DFT results

tetragonal AlFe2O6Sc (space group P4/mmm, tetragonal); r²SCAN; formation energy from the elements: -1.6 eV atom⁻¹
tetragonal Au2Nb2V (space group I4/mmm, tetragonal); RPA@r2SCAN; formation energy from the elements: -0.1 eV atom⁻¹
TeSe (space group P63/mmc); r2SCAN-L; formation energy from the elements: 0.3 eV atom⁻¹
orthorhombic AgAlY (space group Imm2, orthorhombic); LDA (remark: doubtful: it includes the strain energy of another functional's geometry); formation energy from the elements: -0.5 eV atom⁻¹
orthorhombic Si2Ta (space group Pnma, orthorhombic); MS0; formation energy from the elements: -0.2 eV atom⁻¹ [lab value: Si2Ta (P6222): formation enthalpy -28 kcal/mol (298 K)]
rhombohedral In2O6SbSc (space group R3, rhombohedral); r²SCAN; formation energy from the elements: -2.1 eV atom⁻¹
hexagonal CoHf3Sb2Sc3 (space group P-62m, hexagonal); r²SCAN; formation energy from the elements: -0.6 eV atom⁻¹
orthorhombic BiCsKMg2Sb (space group Aem2, orthorhombic); r²SCAN; formation energy from the elements: -0.7 eV atom⁻¹
tetragonal BrCN (space group P4/nmm, tetragonal); r2SCAN+D3(BJ); formation energy from the elements: 0.4 eV atom⁻¹ [lab value: BrCN (Pmmn): formation enthalpy 32.5 kcal/mol, or 0.47 eV/atom (298 K, alkaline hydrolysis calorimetry)]
orthorhombic C3GeSi (space group Imm2, orthorhombic); PET-OMat-S (machine-learned potential); formation energy from the elements: 0.5 eV atom⁻¹
ThCr2Si2-type BaRh2As2 (space group I4/mmm); PET-MAD-S 1.6 (machine-learned potential); formation energy from the elements: -1.0 eV atom⁻¹
Ti6C2O (space group P42/mnm); r2SCAN+rVV10; formation energy from the elements: -1.2 eV atom⁻¹